Simulation summary

Si, zinc-vacancy complex (v_Si–Zn_Si), charge -1, spin 1/2, about Cs symmetry, nucleus: Si with 4 Si at 2.36 to 2.38 Å, 4.01 Å from the atom with the most spin / r2SCAN on HSE06 geometries (remark: the isotropic part lacks core polarization) / isotropic ²⁹Si hyperfine coupling a: -14.3 MHz / axial ²⁹Si hyperfine coupling b (A∥ = a + 2b): -2.01 MHz
4H-SiC in P63mc, Cl on C's site next to a vacancy of C, 4H polytype, charge +2, spin 1/2, on the quasi-cubic site of C and the quasi-cubic site of C, about C1 symmetry, nucleus: Si with 3 C at 1.87 to 1.91 Å and 1 Si at 2.62 Å, 3.2 Å from the atom with the most spin / DD-PBE0 on HSE06 geometries (remark: the isotropic part lacks core polarization) / isotropic ²⁹Si hyperfine coupling a: -193 MHz / axial ²⁹Si hyperfine coupling b (A∥ = a + 2b): -23.5 MHz
beta-Si₃N₄, iron at an interstitial site, charge +1, spin 3/2, about S6 symmetry, nucleus: Si with 4 N at 1.72 to 1.75 Å, 2.8 Å from the atom with the most spin, mean of 6 alike / DD-PBE0 on HSE06 geometries (remark: the isotropic part lacks core polarization) / isotropic ²⁹Si hyperfine coupling a: -0.17 MHz / axial ²⁹Si hyperfine coupling b (A∥ = a + 2b): -0.56 MHz
low quartz (SiO₂), carbon dopant on a silicon site, charge -1, spin 1/2, about C1 symmetry, nucleus: Si with 4 O at 1.61 to 1.63 Å, 2.65 Å from the atom with the most spin / r2SCAN on HSE06 geometries (remark: this charge is never the stable one; the isotropic part lacks core polarization) / isotropic ²⁹Si hyperfine coupling a: -19.4 MHz / axial ²⁹Si hyperfine coupling b (A∥ = a + 2b): -2.13 MHz